Computed values

## otherwise H-saturated Si(110) surface, band of the antisymmetric deformation of CH3 bonded to Si (2 modes per cell) at the reacting site before the step SiH2CH3* → SiH* + CH4(g) (at two bonded surface atoms (Si-SiH2CH3 and Si-H)), 1.3 nm² per periodic cell
rev-vdW-DF2 results
intensity-weighted mean harmonic frequency: 1403 cm⁻¹